Computed values

Calculations on a-Si0.52Al0.31B0.17O0.67N0.726 with r2SCAN with HSE06's shift (remark: a learned potential made the glass) yield a theoretical optical band gap (Tauc) of 5.06 eV and a refractive index at 633 nm of 1.811. Calculations on amorphous Si75Li25 oxide with r2SCAN with HSE06's shift (remark: a learned potential made the glass) yield a theoretical optical band gap (Tauc) of 7.05 eV and a refractive index at 633 nm of 1.498. With r2SCAN with HSE06's shift, we obtain for a-As10Se60S30 (at.%) (remark: a learned potential made the glass; this method failed a lab check: Tauc gap, between like materials) a theoretical optical band gap (Tauc) of 1.57 eV. Calculations on amorphous Si90B10 oxynitride with 20% N with r2SCAN with HSE06's shift (remark: a learned potential made the glass) yield a theoretical optical band gap (Tauc) of 5.63 eV and a refractive index at 633 nm of 1.534. Calculations on amorphous Si22Te50S28 with r2SCAN with HSE06's shift (remark: a learned potential made the glass; this method failed a lab check: Tauc gap, between like materials) yield a theoretical optical band gap (Tauc) of 0.905 eV. With r2SCAN with HSE06's shift, we obtain for a-(TiO2)0.907(Al2O3)0.093 (remark: a learned potential made the glass) a theoretical optical band gap (Tauc) of 4.11 eV and a refractive index at 633 nm of 2.330. Calculations on a-Si0.76Y0.24O1.663N0.145 with r2SCAN with HSE06's shift (remark: a learned potential made the glass) yield a theoretical optical band gap (Tauc) of 5.98 eV and a refractive index at 633 nm of 1.661. With r2SCAN with HSE06's shift, we obtain for amorphous As31Se69 (remark: a learned potential made the glass; this method failed a lab check: Tauc gap, between like materials) a theoretical optical band gap (Tauc) of 1.56 eV.